Measurements on LuAuIn (P-62m) find a = 7.635, c = 3.82 Å (Fe2P type, X-ray powder diffraction). At the DFT (r2SCAN) level, LuAuIn (space group P-62m) shows a cell length a of 7.734 Å, a unit cell dimension c of 3.772 Å, a density ρ of 12.41 g/cm^3, a ⟨dNN⟩ of 2.891 Å and a shortest interatomic distance d_min of 2.805 Å.
At the DFT (r2SCAN) level, P substituting for Se (site 2 of 9) in a sheet of HfSn4SSe9 (1 in 18) shows a cell length a of 3.778 Å, a length of lattice vector b of 16.68 Å, a vertical height h between the lowest and highest atoms of 3.297 Å, an average distance from the dopant site to its 3 nearest neighbors of 2.583 Å and a relative change in area per atom of -0.556 %.